[DFT (PBEsol)] trigonal Pd4CuIn (P3m1), at the lattice parameters of Ag4CuIn: mean nearest-neighbor separation = 2.770 Å, mean distance between the palladium site and the 12 closest atoms = 2.873 Å